First-principles data

CTe3Se (Cm, monoclinic) was studied in DFT-LDA, where its electronic density of states near the Fermi level (within about 0.2 eV) equals 0.279 states/eV per atom.
Within MACE-MPA-0 (machine-learned potential), InBi (P6_3/mmc, hexagonal) (remark: doubtful: it relaxed to a cell whose proportions differ from the given one's by over 8%) is found to have a polycrystalline shear modulus in the Voigt-Reuss-Hill approximation of 5.44 GPa, a Hill-averaged Young's modulus of 15.59 GPa, an energy per atom referenced to the P4/nmm structure of 75.35 meV per atom and a ν_VRH of 0.433.